DFT results

ωB97M-V//ωB97X-D3(BJ) gives the gas-phase protolysis Ti(CH3)2Cp2 + N2H4 → Ti(NH2NH)(CH3)2Cp + CpH a κ_Eck at 100 °C for the highest-lying TS of 4.8, a κ_Eck at 200 °C for the highest-lying TS of 2.4, a κ_Eck at 300 °C for the highest-lying TS of 1.8 and a κ_Eck at 400 °C for the highest-lying TS of 1.5.